Calculated properties

| compound | system | method | remark | ε(+2/0) above EV of bixbyite In₂O₃ [eV] |
|---|---|---|---|---|
| an O vacancy with added 2 H near the interface of amorphous Al2O3 on bixbyite In2O3(001) | 2.4 Å into the bixbyite In2O3 from interface 1 | TASK | one site in one model; the same calculation in HSE06 missed its lab check | 2.62 |